Calculated properties

formula & symmetry & theory & result \\
\hline
NbCoCuAl & F-43m, cubic & DFT-r2SCAN & average Bader charge of Nb 0.99 e; average Bader charge of Co -1.46 e; average Bader charge of Cu -0.95 e; average Bader charge of Al 1.41 e \\
AcAl3(BO3)4 & R32, rhombohedral & DFT-r2SCAN & m* of holes parallel to the (001) plane 1.1 m_e; hole mass parallel to the c-axis 2.7 m_e \\